[rev-vdW-DF2] NiAl3 [C2/m], (010) surface, 6.9 Å film: WF = 4.39 eV
[MACE-MPA-0 (machine-learned potential)] orthorhombic Cd₂SnO₄, (010) surface plane, 5.0 Å slab: surface energy = 0.82 J/m²